[TM] Tl2HfBr2I4 (C2/m): formation energy = -1.15 eV/atom
[rVV10] Sc2S2BrI (Pmm2) (remark: without LO-TO splitting): top zone-centre optical mode = 322 cm-1
[PET-OMAD-S (machine-learned potential)] tetragonal PbGe2Si5 (I-42m): formation energy = 0.14 eV/atom
[PET-OMat-S (machine-learned potential)] MgCd2CoO4 (R3m) (remark: not the ground state): cell volume per atom = 14.6 Å³/atom